{"formula": "FeLa3C3", "sg": "Cmcm, no. 63", "xc": "DFT-r2SCAN", "calculated band gap E_g [eV]": 0.00}
{"formula": "AgPt3", "sg": "I4/mmm, no. 139", "case": "Mg_Ag, on 1 of 8 sublattice sites", "xc": "DFT-HSE06", "D(E) averaged from about 0.4 eV below to about 0.4 eV above E_F [states/eV per atom]": 0.750}